DFT results

rutile TiO2 with 2 Al for Ti and 1 O vacancy in 16 formula units, lowest arrangement found, (100) film at -2% biaxial strain, space group Cm / r2SCAN+rVV10 (remark: not checked against measurements; the rutile cell can't hold a distortion that may lower it) / fraction of O character at the top of the valence band 0.96 / Ti-projected weight of the conduction band edge 0.94 / O-projected weight of the conduction band edge 0.06
gas-phase dissociative electron attachment e⁻ + AsMe2(NHMe) → AsMe2⁻ + NHMe / PBE0-D3(BJ)//ωB97X-D3(BJ) (remark: not checked against measurements) / thermochemical threshold at 0 K 1.99 eV